Simulation summary

Within r2SCAN, monoclinic intermetallic La2FeAl in Cm is found to have a plasma frequency of 2.33 eV, a root mean square (RMS) electron velocity on the Fermi surface of 3.58 ×10⁵ m/s, a ρ0 × λ of 34.5 ×10⁻¹⁶ Ω m², a smallest principal plasma frequency of 1.78 eV, a largest principal plasma frequency of 2.88 eV and a ρ × λ (best axis) of 23.2 ×10⁻¹⁶ Ω m².
Within r2SCAN+rVV10, monoclinic intermetallic Sr3Pt2Bi4 in C2/m is found to have a plasma frequency of 2.74 eV, a root mean square (RMS) electron velocity on the Fermi surface of 5.15 ×10⁵ m/s, a ρ0 × λ of 36.5 ×10⁻¹⁶ Ω m², a smallest principal plasma frequency of 1.50 eV, a largest principal plasma frequency of 3.34 eV and a ρ × λ (best axis) of 27.9 ×10⁻¹⁶ Ω m².
Within r2SCAN, tetragonal intermetallic La2MnPt3Ga4 in P-4m2 is found to have a plasma frequency of 3.13 eV, a root mean square (RMS) electron velocity on the Fermi surface of 3.45 ×10⁵ m/s, a ρ0 × λ of 19.6 ×10⁻¹⁶ Ω m², a smallest principal plasma frequency of 2.03 eV, a largest principal plasma frequency of 3.55 eV and a ρ × λ (best axis) of 15.4 ×10⁻¹⁶ Ω m².
tetragonal intermetallic Ti2AuSn in I4/mmm was studied in r2SCAN, where its plasma frequency equals 3.45 eV, its root mean square (RMS) electron velocity on the Fermi surface equals 5.86 ×10⁵ m/s, its ρ0 × λ equals 24.9 ×10⁻¹⁶ Ω m², its smallest principal plasma frequency equals 1.37 eV, its largest principal plasma frequency equals 4.11 eV and its ρ × λ (best axis) equals 17.8 ×10⁻¹⁶ Ω m².
Within r2SCAN, orthorhombic intermetallic Sc2TiRh3 in Cmmm is found to have a plasma frequency of 4.50 eV, a root mean square (RMS) electron velocity on the Fermi surface of 4.11 ×10⁵ m/s, a ρ0 × λ of 11.0 ×10⁻¹⁶ Ω m², a smallest principal plasma frequency of 3.84 eV, a largest principal plasma frequency of 5.13 eV and a ρ × λ (best axis) of 8.93 ×10⁻¹⁶ Ω m².
Within r2SCAN, tetragonal calcium platinum silicide CaPt4Si2 in P4_2/mnm is found to have a plasma frequency of 3.97 eV, a root mean square (RMS) electron velocity on the Fermi surface of 4.84 ×10⁵ m/s, a ρ0 × λ of 16.6 ×10⁻¹⁶ Ω m², a smallest principal plasma frequency of 3.15 eV, a largest principal plasma frequency of 5.23 eV and a ρ × λ (best axis) of 10.6 ×10⁻¹⁶ Ω m².
Within r2SCAN, monoclinic Sc6AuAs2Se3 in C2/m is found to have a plasma frequency of 2.37 eV, a root mean square (RMS) electron velocity on the Fermi surface of 3.08 ×10⁵ m/s, a ρ0 × λ of 29.7 ×10⁻¹⁶ Ω m², a smallest principal plasma frequency of 1.70 eV, a largest principal plasma frequency of 2.72 eV and a ρ × λ (best axis) of 22.9 ×10⁻¹⁶ Ω m².
Within r2SCAN, Ca13Al14 in C2/m is found to have a plasma frequency of 1.27 eV, a root mean square (RMS) electron velocity on the Fermi surface of 1.76 ×10⁵ m/s, a ρ0 × λ of 58.6 ×10⁻¹⁶ Ω m², a smallest principal plasma frequency of 1.14 eV, a largest principal plasma frequency of 1.42 eV and a ρ × λ (best axis) of 48.3 ×10⁻¹⁶ Ω m².
Within r2SCAN, hexagonal intermetallic Y3RhPt2Zn3 in P-62m is found to have a plasma frequency of 3.56 eV, a root mean square (RMS) electron velocity on the Fermi surface of 4.00 ×10⁵ m/s, a ρ0 × λ of 17.1 ×10⁻¹⁶ Ω m², a smallest principal plasma frequency of 3.24 eV, a largest principal plasma frequency of 4.13 eV and a ρ × λ (best axis) of 11.4 ×10⁻¹⁶ Ω m².
tetragonal V4SiSb2 in I4/mcm was studied in r2SCAN, where its plasma frequency equals 1.87 eV, its root mean square (RMS) electron velocity on the Fermi surface equals 1.90 ×10⁵ m/s, its ρ0 × λ equals 28.9 ×10⁻¹⁶ Ω m², its smallest principal plasma frequency equals 1.59 eV, its largest principal plasma frequency equals 2.32 eV and its ρ × λ (best axis) equals 17.9 ×10⁻¹⁶ Ω m².
trigonal strontium manganese aluminum oxide Sr3Mn2AlO9 in P-3m1 was studied in r2SCAN+U, where its plasma frequency equals 1.39 eV, its root mean square (RMS) electron velocity on the Fermi surface equals 1.74 ×10⁵ m/s, its ρ0 × λ equals 45.7 ×10⁻¹⁶ Ω m², its smallest principal plasma frequency equals 0.58 eV, its largest principal plasma frequency equals 1.65 eV and its ρ × λ (best axis) equals 32.4 ×10⁻¹⁶ Ω m².
Within r2SCAN, tetragonal intermetallic Ni2Rh4IrPt in P4/mmm is found to have a plasma frequency of 5.38 eV, a root mean square (RMS) electron velocity on the Fermi surface of 3.46 ×10⁵ m/s, a ρ0 × λ of 6.93 ×10⁻¹⁶ Ω m², a smallest principal plasma frequency of 4.31 eV, a largest principal plasma frequency of 5.84 eV and a ρ × λ (best axis) of 6.06 ×10⁻¹⁶ Ω m².
orthorhombic intermetallic Sr2Cu2Sn in Immm was studied in r2SCAN, where its plasma frequency equals 2.72 eV, its root mean square (RMS) electron velocity on the Fermi surface equals 5.23 ×10⁵ m/s, its ρ0 × λ equals 37.3 ×10⁻¹⁶ Ω m², its smallest principal plasma frequency equals 2.34 eV, its largest principal plasma frequency equals 3.01 eV and its ρ × λ (best axis) equals 35.1 ×10⁻¹⁶ Ω m².
YRh2 in P63/mmc was studied in r2SCAN, where its plasma frequency equals 2.06 eV, its root mean square (RMS) electron velocity on the Fermi surface equals 2.23 ×10⁵ m/s, its ρ0 × λ equals 31.3 ×10⁻¹⁶ Ω m², its smallest principal plasma frequency equals 1.91 eV, its largest principal plasma frequency equals 2.33 eV and its ρ × λ (best axis) equals 24.4 ×10⁻¹⁶ Ω m².
monoclinic nickel ruthenium phosphide NiRuP6 in C2/m was studied in r2SCAN, where its plasma frequency equals 1.03 eV, its root mean square (RMS) electron velocity on the Fermi surface equals 2.89 ×10⁵ m/s, its ρ0 × λ equals 146 ×10⁻¹⁶ Ω m², its smallest principal plasma frequency equals 0.76 eV, its largest principal plasma frequency equals 1.30 eV and its ρ × λ (best axis) equals 96.5 ×10⁻¹⁶ Ω m².
Within r2SCAN, Mg2NbPd3 in P4/mmm is found to have a plasma frequency of 5.04 eV, a root mean square (RMS) electron velocity on the Fermi surface of 6.27 ×10⁵ m/s, a ρ0 × λ of 12.9 ×10⁻¹⁶ Ω m², a smallest principal plasma frequency of 4.91 eV, a largest principal plasma frequency of 5.28 eV and a ρ × λ (best axis) of 12.8 ×10⁻¹⁶ Ω m².
monoclinic nickel copper arsenide NiCuAs6 in C2/m was studied in r2SCAN, where its plasma frequency equals 3.37 eV, its root mean square (RMS) electron velocity on the Fermi surface equals 4.18 ×10⁵ m/s, its ρ0 × λ equals 19.5 ×10⁻¹⁶ Ω m², its smallest principal plasma frequency equals 3.17 eV, its largest principal plasma frequency equals 3.51 eV and its ρ × λ (best axis) equals 17.7 ×10⁻¹⁶ Ω m².
Within r2SCAN, La2Pd3GaAs4 in P-4m2 is found to have a plasma frequency of 3.39 eV, a root mean square (RMS) electron velocity on the Fermi surface of 4.25 ×10⁵ m/s, a ρ0 × λ of 20.4 ×10⁻¹⁶ Ω m², a smallest principal plasma frequency of 2.14 eV, a largest principal plasma frequency of 3.87 eV and a ρ × λ (best axis) of 16.2 ×10⁻¹⁶ Ω m².
Within r2SCAN, tetragonal scandium ruthenium zinc carbide Sc2RuZnC in P4/mmm is found to have a plasma frequency of 3.41 eV, a root mean square (RMS) electron velocity on the Fermi surface of 5.41 ×10⁵ m/s, a ρ0 × λ of 23.6 ×10⁻¹⁶ Ω m², a smallest principal plasma frequency of 3.34 eV, a largest principal plasma frequency of 3.45 eV and a ρ × λ (best axis) of 23.1 ×10⁻¹⁶ Ω m².
Within r2SCAN, tetragonal intermetallic HfTaMnRu in P4mm is found to have a plasma frequency of 3.50 eV, a root mean square (RMS) electron velocity on the Fermi surface of 5.94 ×10⁵ m/s, a ρ0 × λ of 26.1 ×10⁻¹⁶ Ω m², a smallest principal plasma frequency of 3.12 eV, a largest principal plasma frequency of 3.67 eV and a ρ × λ (best axis) of 24.2 ×10⁻¹⁶ Ω m².
Mg4InGa2 in P1 was studied in r2SCAN, where its plasma frequency equals 4.60 eV, its root mean square (RMS) electron velocity on the Fermi surface equals 7.10 ×10⁵ m/s, its ρ0 × λ equals 17.9 ×10⁻¹⁶ Ω m², its smallest principal plasma frequency equals 3.56 eV, its largest principal plasma frequency equals 5.83 eV and its ρ × λ (best axis) equals 12.1 ×10⁻¹⁶ Ω m².
Within r2SCAN, tetragonal intermetallic SrYSn6 in P4/mmm is found to have a plasma frequency of 6.05 eV, a root mean square (RMS) electron velocity on the Fermi surface of 9.28 ×10⁵ m/s, a ρ0 × λ of 13.3 ×10⁻¹⁶ Ω m², a smallest principal plasma frequency of 6.04 eV, a largest principal plasma frequency of 6.06 eV and a ρ × λ (best axis) of 13.0 ×10⁻¹⁶ Ω m².
rhombohedral actinium bismuth oxide Ac6BiO12 in R-3 was studied in r2SCAN, where its plasma frequency equals 0.68 eV, its root mean square (RMS) electron velocity on the Fermi surface equals 0.69 ×10⁵ m/s, its ρ0 × λ equals 82.6 ×10⁻¹⁶ Ω m², its smallest principal plasma frequency equals 0.39 eV, its largest principal plasma frequency equals 0.78 eV and its ρ × λ (best axis) equals 63.4 ×10⁻¹⁶ Ω m².
TiWIr6 in P4/mmm was studied in r2SCAN, where its plasma frequency equals 5.28 eV, its root mean square (RMS) electron velocity on the Fermi surface equals 7.24 ×10⁵ m/s, its ρ0 × λ equals 13.7 ×10⁻¹⁶ Ω m², its smallest principal plasma frequency equals 5.23 eV, its largest principal plasma frequency equals 5.31 eV and its ρ × λ (best axis) equals 13.5 ×10⁻¹⁶ Ω m².
Within r2SCAN, tetragonal lanthanum platinum zinc germanide La2Pt4ZnGe3 in P-4m2 is found to have a plasma frequency of 3.88 eV, a root mean square (RMS) electron velocity on the Fermi surface of 4.79 ×10⁵ m/s, a ρ0 × λ of 16.7 ×10⁻¹⁶ Ω m², a smallest principal plasma frequency of 2.30 eV, a largest principal plasma frequency of 4.47 eV and a ρ × λ (best axis) of 12.7 ×10⁻¹⁶ Ω m².
Within r2SCAN+U, CaLaMn2O6 in P21/m is found to have a plasma frequency of 2.94 eV, a root mean square (RMS) electron velocity on the Fermi surface of 5.30 ×10⁵ m/s, a ρ0 × λ of 32.0 ×10⁻¹⁶ Ω m², a smallest principal plasma frequency of 2.69 eV, a largest principal plasma frequency of 3.09 eV and a ρ × λ (best axis) of 29.7 ×10⁻¹⁶ Ω m².
Within r2SCAN, tetragonal barium gold gallium germanide Ba2AuGa4Ge3 in P-4m2 is found to have a plasma frequency of 3.71 eV, a root mean square (RMS) electron velocity on the Fermi surface of 5.55 ×10⁵ m/s, a ρ0 × λ of 23.6 ×10⁻¹⁶ Ω m², a smallest principal plasma frequency of 1.45 eV, a largest principal plasma frequency of 4.43 eV and a ρ × λ (best axis) of 17.3 ×10⁻¹⁶ Ω m².
Within r2SCAN, tetragonal yttrium scandium sulfide Y4ScS4 in I4/m is found to have a plasma frequency of 3.52 eV, a root mean square (RMS) electron velocity on the Fermi surface of 4.03 ×10⁵ m/s, a ρ0 × λ of 17.2 ×10⁻¹⁶ Ω m², a smallest principal plasma frequency of 3.42 eV, a largest principal plasma frequency of 3.70 eV and a ρ × λ (best axis) of 15.1 ×10⁻¹⁶ Ω m².
tetragonal intermetallic BaScSn in P4/nmm was studied in r2SCAN, where its plasma frequency equals 0.89 eV, its root mean square (RMS) electron velocity on the Fermi surface equals 2.49 ×10⁵ m/s, its ρ0 × λ equals 171 ×10⁻¹⁶ Ω m², its smallest principal plasma frequency equals 0.34 eV, its largest principal plasma frequency equals 1.06 eV and its ρ × λ (best axis) equals 120 ×10⁻¹⁶ Ω m².
WMo in Cm was studied in r2SCAN, where its plasma frequency equals 7.45 eV, its root mean square (RMS) electron velocity on the Fermi surface equals 8.52 ×10⁵ m/s, its ρ0 × λ equals 8.00 ×10⁻¹⁶ Ω m², its smallest principal plasma frequency equals 7.32 eV, its largest principal plasma frequency equals 7.58 eV and its ρ × λ (best axis) equals 7.54 ×10⁻¹⁶ Ω m².
tetragonal calcium platinum bismuth phosphide CaPt7Bi2P2 in I4/mmm was studied in r2SCAN, where its plasma frequency equals 4.08 eV, its root mean square (RMS) electron velocity on the Fermi surface equals 5.29 ×10⁵ m/s, its ρ0 × λ equals 18.3 ×10⁻¹⁶ Ω m², its smallest principal plasma frequency equals 3.40 eV, its largest principal plasma frequency equals 4.38 eV and its ρ × λ (best axis) equals 16.3 ×10⁻¹⁶ Ω m².
Within r2SCAN, TiCo4Ga3 in I4/mmm is found to have a plasma frequency of 3.82 eV, a root mean square (RMS) electron velocity on the Fermi surface of 4.88 ×10⁵ m/s, a ρ0 × λ of 16.8 ×10⁻¹⁶ Ω m², a smallest principal plasma frequency of 0.92 eV, a largest principal plasma frequency of 4.64 eV and a ρ × λ (best axis) of 11.5 ×10⁻¹⁶ Ω m².